r²SCAN+rVV10 run on magnesium chromate(VI) in Cmcm finished: work of adhesion to Au(111) (r2SCAN+rVV10) = 0.48 J/m², γ_int with Au(111) (r²SCAN+rVV10) = 1.42 J/m², W_ad/W_coh with Au(111) (r²SCAN+rVV10) = 0.20
r²SCAN+rVV10 run on cesium metazirconate in Cmcm finished: work of adhesion to Au(111) (r2SCAN+rVV10) = 0.38 J/m², γ_int with Au(111) (r²SCAN+rVV10) = 1.27 J/m², W_ad/W_coh with Au(111) (r²SCAN+rVV10) = 0.16
r²SCAN+rVV10 run on CaCrO4 in I41/amd, partner: Au(111), face: (1 0 1) finished: work of adhesion to Au(111) (r2SCAN+rVV10) = 0.54 J/m², W_ad/W_coh with Au(111) (r²SCAN+rVV10) = 0.23, γ_int with Au(111) (r²SCAN+rVV10) = 1.41 J/m²